crystal & symmetry & case & theory & remark & result \\
\hline
AlCl3 adsorbed on Al-terminated Al3Ta(110) precovered with 15.1 F per nm² & - & 1.4 nm² cell & rev-vdW-DF2 & the surface itself rearranges; the layer rearranges into a lower form than its reference; it may split as it lands; the search may have missed a lower arrangement of the layer; may include a further rebuilding of the surface & net Bader charge on the adsorbate 0.08 e; work function change on adsorption 0.01 eV; highest harmonic wavenumber of the adsorbate 602 cm-1 \\
hydroxylated α-cristobalite SiO2(101) (single silanols, 4.9 OH/nm²) & - & reaction O-Al(OH)(OiPr)* + H2O → O-Al(OH)2* + iPrOH (co-reactant's ligand exchange; following O-H* + AlMe2(OiPr) → O-AlMe(OiPr)* + CH4 and then O-AlMe(OiPr)* + H2O → O-Al(OH)(OiPr)* + CH4; the grafted Al is bonded to one O and one OH of the surface), simulation cell of area 1.63 nm² & HSE06-D3(BJ)//r²SCAN+rVV10 with a CCSD(T) cluster correction & r2SCAN+rVV10 missed its lab check on barriers & activation barrier (from the adsorbed state) 0.42 eV; transition-state energy (relative to the separated reactants) -0.46 eV; reverse barrier (from the adsorbed products) 0.23 eV; overall barrier (largest rise from any state to a later one, desorption included) 1.08 eV \\
reaction Al(N(CH3)2)(EtCp)* → Al(N(CH3)2)* + (EtCp)* on Al-terminated NiAl(100) & - & - & optB88-vdW//rev-vdW-DF2 & this method puts whole depositions too far uphill; an adsorbate's ring lies on the surface, and has nearly left its metal & reaction energy (each species adsorbed separately) -0.45 eV \\
Sb_5/Si(100)-p(2×2), clean, asymmetric dimers & - & lowest-energy structure found, unreacted with the surface & r²SCAN+rVV10 & this method missed its lab check & binding energy per atom against free atoms (positive if bound) 3.42 eV; energy to split into adsorbed clusters of 3 and 2 atoms -0.36 eV \\
O vacancy near the o-HfO2(100)/a-SiO2 interface & - & 1.8 Å on the HfO2 (orthorhombic) side of interface 1, site bonded to 3 hafnium atoms & TASK & one site in one model; shallow levels aren't counted; the defect moves or rebonds away from this site & stable charge with the Fermi level at the VBM of orthorhombic HfO2 2 e; stable charge with the Fermi level at the CBM of orthorhombic HfO2 -2 e \\
clean copper (110) surface & - & ordered monolayer of the thiol C4H10S (R-SH → RS* + ½ H2, R = butyl) & r²SCAN+rVV10 on rev-vdW-DF2 geometries & not checked against measurements; without the metal adatoms that real thiolates bind; a thicker slab binds a little more weakly; a small difference, which magnifies errors & reaction energy per added molecule (on going from 3.72 to 4.46 per nm², negative if favourable) -2.5 eV; reaction energy per added molecule (on going from 4.46 to 5.58 per nm², negative if favourable) -1.8 eV \\
carbon & Fd-3m, No. 227 & point defect Tc_C, charge 0, spin 1/2, about D2d symmetry, nucleus: C with 4 C at 1.52 to 1.54 Å, 5.06 Å from the atom with the most spin, mean of 4 alike & DD-PBE0 on HSE06 geometries & - & isotropic ¹³C hyperfine coupling a 2.03 MHz; axial ¹³C hyperfine coupling b (A∥ = a + 2b) 0.23 MHz; net spin on the atom (in its Voronoi cell) 0.001 electrons \\
Ge vacancy near the SiO2 interface with fully relaxed (001)-oriented Si0.25Ge0.75 & - & distance into Si0.25Ge0.75 from interface 2: 3.3 Å, first coordination shell of 3 Ge and 1 Si & HISS & one site in one model; a metastable level in HSE06; the defect moves or rebonds away from this site; its rebonding leaves an atom further out short of a bond; not converged with the cell's size; the same calculation in HSE06 missed its lab check & transition level above valence band of Si0.25Ge0.75 (-3/-4) 0.81 eV \\
bixbyite yttrium(III) oxide & - & point defect Ti_Y, charge +2, spin 1/2, on the Y site with 6 O at a mean 2.28 Å, about C1 symmetry, nucleus: O with 4 Y at 2.21 to 2.38 Å, 2.75 Å from the atom with the most spin & r²SCAN on HSE06 geometries & the sign means little, as η is near 1 & quadrupole coupling eQVzz/h of ¹⁷O -1.71 MHz \\
O absorbed interstitially just beneath the CoSi2(110) surface with Co/Si termination & - & O areal density 1.2 nm⁻², energetically preferred site between 2.15 and 4.3 Å deep & r²SCAN+rVV10 on rescaled rev-vdW-DF2 geometries & the same calculation in rev-vdW-DF2 missed its lab check on pure metals & absorption energy (O taken from gaseous H2O minus H2, negative if exothermic) 1.35 eV; energy relative to O on the surface 2.66 eV \\
β-Si3N4(0001) surface with 6.0 NH2 and 6.0 NH groups per nm² & - & N atom (in C4H13N2Si; bonded to 2 H and Si) of the adsorbed product of the step N-SiH2(NEt2)* + NH2 → N-SiH(NH2)(NEt2)* + H (earlier: SiH2(NEt2)2 binds at N-H and loses NEt2 as HNEt2), surface coverage 0.67 nm⁻² & r²SCAN ΔSCF on r²SCAN+rVV10 geometries & not checked against measurements; the product may have lower forms & core-level N 1s binding-energy shift (relative to N bonded to 2 C and Si in gaseous SiH2(NEt2)2) -0.84 eV; initial-state part of the N 1s shift (relative to N bonded to 2 C and Si in gaseous SiH2(NEt2)2) -0.59 eV; final-state (screening) part of the N 1s shift (relative to N bonded to 2 C and Si in gaseous SiH2(NEt2)2) -0.25 eV \\
rearranged form of bare monoclinic HfO2(001), then modified (O replaced by S: 8.5 per nm²) & - & recoil ejection of HfS4 from the surface, kick along the outward normal to the group HfS4 as a whole with ligands that it shared with its neighbours, which has 2 Hf-O and 7 S-Hf bonds to the surface and whose Hf lies 1.38 Å below the highest atom, 1.06 nm² cell at 0 K, one trajectory after a recoil of 17.59 eV & r²SCAN molecular dynamics & - & gain in potential energy (at 16.07 fs) 2.78 eV; gain in potential energy (at 35.16 fs) 5.48 eV; gain in potential energy (at 57.25 fs) 5.88 eV; gain in potential energy (at 86.79 fs) 8.54 eV; gain in potential energy (at 119.79 fs) 9.84 eV; gain in potential energy (at 140.79 fs) 10.95 eV \\
luzonite Ga3AlAs4 & P-43m & Pb on Ga's site, an ordered alloy & r²SCAN with HSE06 band edges & spin-orbit coupling matters here, and is left out; this method missed its lab check & transition level above valence band (+1/0) 1.23 eV; transition level below conduction band (+1/0) 0.44 eV \\
hexagonal gallium(III) nitride & - & (Mg_Ga–Ca_Ga) defect complex, charge 0, spin 1, about C1 symmetry, nucleus: Ga with 4 N at 1.93 to 1.95 Å, 5.38 Å from the atom with the most spin & HSE06 hybrid DFT & the isotropic part lacks core polarization & principal ⁶⁹Ga hyperfine value (smallest in size) -48.5 MHz; principal ⁶⁹Ga hyperfine value (middle in size) -50.6 MHz; principal ⁶⁹Ga hyperfine value (largest in size) -51.6 MHz \\
bare Al(111) & - & ordered monolayer of the thiol C12H26S (R-SH → RS* + ½ H2, R = dodecyl), 3.63 molecules per nm², 1 per cell & rev-vdW-DF2 & - & number of gauche bonds in the tails 0 per cell; mean number of bonds to the surface 2 per molecule; mean bond length from the molecule's S to the surface's Al 2.45 Å \\
adsorbed CH3NH → adsorbed CH3N + adsorbed H on θ-CuAl2(101) with Al/Cu termination & - & - & rev-vdW-DF2 & - & N-H distance in the transition state (breaking bond) 1.56 Å; magnitude of the transition state's imaginary frequency (rigid slab) 1111 cm-1; net Bader charge on the adsorbate in the transition state -1.31 e; zero-point correction to the forward barrier -0.23 eV \\